Computed values

| formula | case | theory | remark | thermochemical threshold at 0 K [eV] |
|---|---|---|---|---|
| gas-phase dissociative electron attachment e⁻ + Mo(PhEt)(CO)2 → Mo(CO)2⁻ + PhEt | PhEt: ethylbenzene | ωB97M-V//ωB97X-D3(BJ) | not checked against measurements | 1.99 |